Calculated properties

## Co5Fe2 [C2/m], (100) surface plane, 8.1 Å film
PBE results
density of states N(E) averaged over approximately E_F ± 0.2 eV: 0.890 states/eV per atom
DOS spin polarization near E_F: -63.10 %
largest on-site spin moment: 2.833 μ_B

## 3R-NbS2, 2D slab, 2 layers
r²SCAN+rVV10 results
density of states N(E) averaged over approximately E_F ± 0.2 eV: 0.921 states/eV per atom

## fcc Co, (001) surface plane, 8.7 Å film
RPBE results
density of states N(E) averaged over approximately E_F ± 0.2 eV: 1.127 states/eV per atom
DOS spin polarization near E_F: -74.75 %
largest on-site spin moment: 1.841 μ_B

## ReMo2WS8 [Pm], 2D slab, 1 layer
LDA results
density of states N(E) averaged over approximately E_F ± 0.2 eV: 0.538 states/eV per atom